Simulation summary

1. (101) surface of α-cristobalite SiO2 with a single-silanol density of 4.9 nm⁻², O atom (in C4H10AlO4; bonded to O and Al) of the adsorbed product of the step O-AlMe(OiPr)* + O3 → O-Al(OiPr)(OOOMe)* (earlier: AlMe2(OiPr) monomer binds at O-H and loses Me as CH4), 0.61 nm⁻² coverage: HSE06 ΔSCF on r²SCAN+rVV10 geometries (remark: its lab check passed, but had no case like this; the product may have lower forms; less sure, as electrons probably drifted into a level that the hole pulls down) O 1s XPS peak position on a binding-energy scale zeroed at the adsorbate-free surface's vacuum level and calibrated with one measured line 538.55 eV, ΔBE(O 1s) vs. the substrate peak 0.60 eV